Computed values

[r2SCAN+rVV10] a free-standing (011) film of 8 cation layers cut from polar orthorhombic (Pca21) HfO2, polar axis c, with 1 × (O replaced by NH) on each face per 37 Å² cell (remark: not checked against measurements; it may have no barrier to the lower form; only metastable): mean bond length in cation layer 7 (counted from the polarization's positive face) = 2.138 Å, mean bond length in cation layer 8 (counted from the polarization's positive face) = 2.085 Å
[RPBE//rev-vdW-DF2] reaction TaI5(g) + 2 SiHCl3(g) + 9/2 H2(g) → TaSi2(s) + 6 HCl(g) + 5 HI(g) (remark: this method missed its lab check, putting depositions too far uphill): electronic reaction energy = 6.09 eV, reaction free energy with each gas at 1 bar (200 °C) = 3.50 eV, reaction free energy with each gas at 1 bar (300 °C) = 3.00 eV, reaction free energy with each gas at 1 bar (400 °C) = 2.51 eV
[r²SCAN] amorphous ternary oxide containing indium and gallium in a mole ratio of 3 to 1, O atom (bonded to 3 In and 1 Ga; 3.17 Å from the defect) at interstitial H (charge +1; as a hydroxyl; nearest metals In at 2.7 Å, In at 2.8 Å, In at 2.8 Å, In at 3.0 Å and In at 3.0 Å) (remark: such values missed their lab check; a learned potential made the glass; includes a lasting rearrangement of the glass): quadrupole coupling C_Q of ¹⁷O = 2.90 MHz, field-gradient asymmetry η = 0.74
[RPBE//rev-vdW-DF2] elementary step CH3NCCH2* + O* → CH2CNCH2* + OH* on Cu(111) (remark: not checked against measurements): reaction energy (each species adsorbed separately) = -0.26 eV
[LAK] TiNiAs (space group Pnma), r2SCAN-optimized geometry with lattice parameters b < a < c: mean Fermi velocity = 2.07 ×10⁵ m/s
[HSE06 on r2SCAN geometries] InP (F-43m) with Mg on 3.7% of the In sites (7.3×10²⁰ cm⁻³), periodic array of neutral dopants, at the undoped r2SCAN+rVV10 lattice, no spin-orbit coupling (remark: not checked against measurements): Fermi level below the valence band edge (undoped host with as many holes in jellium) = 0.211 eV
[ωB97M-V//ωB97X-D3(BJ)] gas-phase dissociative electron attachment e⁻ + Ti(vinyl)4 → Ti(vinyl)3⁻ (rearranged) + C2H3 (remark: not checked against measurements; a ground state's spin is unsure): thermochemical threshold energy at 0 K = 1.90 eV
[PW6B95-D3(BJ)//ωB97X-D3(BJ)] gas-phase proton-transfer reaction WCl5 + N2H4 → W(NH2NH)Cl4 + HCl (remark: the same calculation in ωB97M-V missed its lab check on activation energies; a lower saddle may exist; a far lower saddle may exist; strong spin-orbit coupling is left out): transition-state enthalpy at 298 K (relative to the separated reactants, doublet path, step 1 of 2) = -37.6 kJ/mol
[HSE06 (partly with r2SCAN force constants) + T-matrix and Boltzmann transport] wurtzite GaN (space group P63mc), Mg(i) center, net charge +2 per defect, number density 1 x 10^20/cm^3, scattering by free charge carriers excluded (remark: the same calculation in r2SCAN missed its lab check on dopants that give free carriers; the defect's scattering is probably a little low): lattice thermal conductivity at 300 K (perpendicular to c) = 128 W/(m K), lattice thermal conductivity at 300 K (along c) = 119 W/(m K)
[RPBE//rev-vdW-DF2] step ScBr3(ad) + Al(ad) → ScBr2(ad) + AlBr(ad) on the Al/Sc termination of Al3Sc(111) (remark: this method puts whole depositions too far uphill): reaction energy (each species adsorbed separately) = 0.48 eV
[B3LYP-D4/C-PCM] the aqueous cleavage of the Si-O bond of Si(CH3)2(OH)-OSi(OH)3 (a cluster model of a low-k organosilicate) by HF2⁻, 3 further explicit waters, etchant at 1 mol/L, direct path with no adduct (remark: this method missed its lab check; a lower path may exist): Gibbs energy rise at 25 °C (between the two points that set ωB97M-V's barrier) = 83.5 kJ/mol
[r2SCAN+rVV10] clean W(110), N atom (bonded to H and 2 Si, and to W of the surface) of intact adsorbed SiMe3(NHSiMe3), θ = 0.88 nm⁻² (remark: at best metastable, as a reacted form is lower): bond length N-H = 1.03 Å, bond length N-Si = 1.80 Å, bond length N-W (to the surface) = 2.56 Å, height above the adsorbate-free surface's top heavy atom = 2.7 Å
[r2SCAN+rVV10] atomic F adsorbed on TiN(111), with a full layer of NH in the places of the next N, θ = 1.08 nm⁻² (remark: an idealized termination; a bond of the surface opens): net Bader charge on the adsorbate = -0.68 e, work function change on adsorption = 0.55 eV, magnitude of the adsorbate's Hirshfeld spin moment = 0.00 μB
[rev-vdW-DF2] surface reaction CCHCHCCHC_ads → CCHCHC_ads + CHC_ads over Rh(111): C-C distance in the transition state (breaking bond) = 1.95 Å, magnitude of the transition state's imaginary frequency (rigid slab) = 369 cm-1, net Bader charge on the adsorbate in the transition state = -0.94 e, zero-point correction to the forward barrier = -0.10 eV
[scalar-relativistic PBE0] pair of neutral P and Re atoms in vacuum, lowest state found, E(AB) − E(A) − E(B) (remark: not checked against measurements; lacks spin-orbit coupling, which matters here): interaction energy (1.5 Å apart) = 8.883 eV, interaction energy (1.6 Å apart) = 3.495 eV, interaction energy (1.8 Å apart) = -1.806 eV, interaction energy (2 Å apart) = -3.182 eV
[DD-PBE0 on HSE06 geometries] diamond cubic Si (space group Fd-3m), B(Si)–Mn(i) pair, charge 0, spin 2, about Cs symmetry, nucleus: Si with 4 Si at 2.35 to 2.46 Å and 1 Mn at 2.46 Å, 2.46 Å from the atom with the most spin, mean of 2 alike (remark: the isotropic part lacks core polarization): isotropic ²⁹Si hyperfine coupling a = 4.50 MHz, axial ²⁹Si hyperfine coupling b (A∥ = a + 2b) = 1.54 MHz
[r2SCAN+rVV10] In/Cl co-substituted anatase TiO2 with 2 In on the Ti sublattice and 2 Cl on the O sublattice per 8 f.u., lowest in energy of the configurations sampled, Cm structure relaxed to zero stress, undistorted anatase axes a ≤ b (remark: not checked against measurements; the anatase cell is probably only metastable): lattice constant a = 3.719 Å, lattice constant b = 4.792 Å, lattice constant c = 9.369 Å, volume per formula unit = 41.71 Å³, largest deviation of a cell angle from 90° = 2.2 degrees
[HSE06-D3(BJ)//r2SCAN+rVV10 with a CCSD(T) cluster correction] β-Si3N4(0001) (NH2: 6.0 nm⁻², NH: 6.0 nm⁻²), etch step (*N)2(*NH)Si(OH) + HF(g) + H2O(g) → (*N)2(*NH)SiF + H2O(g) + H2O(g) (HF replacing OH, with H2O as the proton's relay), computational cell spanning 1.50 nm² in the surface plane (remark: r2SCAN+rVV10 missed its lab check on barriers; a higher saddle may lie on the way): activation barrier (from the adsorbed state) = 1.84 eV, transition-state energy (relative to the separated reactants) = 0.69 eV, reverse barrier (from the adsorbed products) = 1.85 eV
[transition-state theory on r2SCAN+rVV10] Cu2O(100) with bridging OH at an areal density of 5.6/nm², standing in for copper's native oxide, reaction O-[C4H12NSi]* + Ru(EtCp)2 → O-Ru(EtCp)* + [C4H12NSi]EtCp (Ru(EtCp)2 = bis(ethylcyclopentadienyl)ruthenium) at a full inhibitor layer of bis(dimethylamino)dimethylsilane (bound by SiMe2(NMe2)2 + H* → SiC4H12N* + C2H7N; 1.4 per nm²), less one molecule per cell,, lateral cell area 1.43 nm², under 10 Pa of gas (remark: not checked against measurements; from a constrained structure, not a true saddle; the final products' energy is unknown; with estimated vibrations): log10 of the net rate per site in s⁻¹, ignoring competing reactions (150 °C) = -41.7, log10 of the net rate per site in s⁻¹, ignoring competing reactions (250 °C) = -33.7, log10 of the net rate per site in s⁻¹, ignoring competing reactions (350 °C) = -28.4
[harmonic transition-state theory on RPBE//rev-vdW-DF2] surface reaction Al(N(CH3)2)2F(ads) → Al(N(CH3)2)F(ads) + N(CH3)2(ads) on Al3Ti(110) with Al termination: log10 of the forward rate constant in s⁻¹ (200 °C) = 4.0, log10 of the forward rate constant in s⁻¹ (300 °C) = 5.6, log10 of the forward rate constant in s⁻¹ (400 °C) = 6.8, log10 of the backward rate constant in s⁻¹ (300 °C, per site at unit coverages) = 4.6, log10 of the reaction probability per collision from the gas (300 °C) = -2.4
[PBEsol] Nb (space group Im-3m), diffusion of the Ga(Nb)-V(Nb) complex, path: the lowest for long-range travel (remark: this method makes the host too soft in shear; an unconfirmed saddle; this method missed its lab check): migration barrier at a hydrostatic volume change of -1.5% = 0.628 eV, migration barrier at a hydrostatic volume change of +1.5% = 0.565 eV, migration barrier at -2% biaxial strain in the (110) plane in the most favourable orientation = 0.583 eV, migration barrier at +2% biaxial strain in the (110) plane in the most favourable orientation = 0.575 eV, migration barrier at -1% strain under uniaxial stress along [100] in the most favourable orientation = 0.612 eV, migration barrier at +1% strain under uniaxial stress along [100] in the most favourable orientation = 0.612 eV
[PBE0-D3(BJ)//ωB97X-D3(BJ)] the gas-phase ion-pair formation e⁻ + AlFI2 → AlI2⁺ + F⁻ + e⁻ (remark: not checked against measurements): thermochemical threshold energy at 0 K = 10.22 eV
[r2SCAN with HSE06 band edges] hexagonal InN, B(i) center, μi = μi(pure element) for every species (remark: an unsure finite-size correction; a lower state may be missing; not checked against measurements): formation energy with Fermi level in mid gap = -1.52 eV, most stable charge with Fermi level in mid gap = 3 e
[HSE06 on r2SCAN geometries] In-Ga-Zn oxide (amorphous, 3:1:2 metal atomic ratio), O atom (bonded to 2 In, 1 Ga and 1 Zn at 2.05 to 2.17 Å), non-defective cell, melt-quench realization 5 (remark: such values missed their lab check; a learned potential made the glass): quadrupole coupling C_Q of ¹⁷O = 2.83 MHz